Calculated properties

[rev-vdW-DF2] amorphous InGaZnO4 with 6.9 OH/nm², band of the symmetric C-H stretch of CH2 bonded to C and N (2 modes per cell) at the reacting site before the step O-H* + O-SiH2(NEt2)* → (O)2SiH2* + HNEt2 (earlier: SiH2(NEt2)2 binds at O-H and loses NEt2 as HNEt2), 1.2 nm² cell (remark: one small patch, and a learned potential made the glass): mean length of the stretching bonds = 1.106 Å
[DFT-PBEsol] hydroxylated α-Al2O3(0001) (15.3 bridging OH/nm²), band of the O-H stretch of hydrogen-bonded OH bonded to two Al (the lower in wavenumber of 2 such; one mode per cell) at the reacting site after the step O-SiMe3* + AlMe3 → O-AlMe2* + SiMe4 (earlier: SiMe3(NMe2) binds at O-H and loses NMe2 as HNMe2), 1.4 nm² cell (remark: the product may have lower forms): mean length of the stretching bonds = 0.985 Å
[r²SCAN+rVV10] hydroxylated α-cristobalite SiO2(101) (single silanols, 4.9 OH/nm²), band of the O-H stretch of weakly hydrogen-bonded OH bonded to Al and Si (one mode per cell) at the reacting site before the step Al-O-H* + Hf(NMe2)4 → Al-O-Hf(NMe2)3* + HNMe2 (earlier: AlMe3 monomer binds at O-H and loses Me as CH4, then H2O replaces the grafted group's Me with OH, releasing CH4 (twice)), 1.6 nm² cell: mean length of the stretching bonds = 0.976 Å, Cartesian force constant between the bond's two atoms (along the bond) = 43.8 eV/Å², hydrogen-bond length from H to O = 2.33 Å
[rev-vdW-DF2] β-Si3N4(0001) with 6.0 OH and 6.0 NH per nm², band of the symmetric C-H stretch of CH3 bonded to N (6 modes per cell) at the reacting site after the step O-H* + Hf(NMe2)4 → O-Hf(NMe2)3* + HNMe2, 1.5 nm² cell (remark: the product may have lower forms): mean length of the stretching bonds = 1.109 Å
[r²SCAN+rVV10] clean Ir(111) surface, band of the Ir-H stretch of IrH bonded to 9 Ir (one mode per cell) at the reacting site before the step Me* + H* → CH4 (earlier: CH4 dissociates at a bond to H), 1.0 nm² cell: mean length of the stretching bonds = 1.591 Å, Cartesian force constant between the bond's two atoms (along the bond) = 16.6 eV/Å²
[r²SCAN+rVV10] pristine m-HfO2(-111) surface, band of the symmetric Si-Cl stretch of Cl bonded to Si (mixed with the Si-Cl stretch of Cl bonded to Hf and Si; one mode per cell) at the reacting site after the step SiCl4 → SiCl3* + Cl*, 1.3 nm² cell (remark: the product may have lower forms): mean length of the stretching bonds = 2.024 Å, Cartesian force constant between the bond's two atoms (along the bond) = 15.8 eV/Å², share of the named motion in the band = 56 %
[DFT-PBEsol] Si(100)-(2×1) with 0.5 ML NH2 and 0.5 ML H (one of each on every dimer, NH2 all on one side of the row), band of the Si-N stretch of NH2 bonded to Si (4 modes per cell) at the reacting site before the step N-H* + MoO2Cl2 → N-MoO2Cl* + HCl, 1.2 nm² cell: mean length of the stretching bonds = 1.751 Å
[DFT-PBEsol] bare Ru(0001), band of the C-C stretch of CH bonded to two C and Co (the lower in wavenumber of 2 such; one mode per cell) at the reacting site after the step CoCp(CO)2 → Co(C5H5)(CO)* + CO*, 1.0 nm² cell (remark: the product may have lower forms): mean length of the stretching bonds = 1.430 Å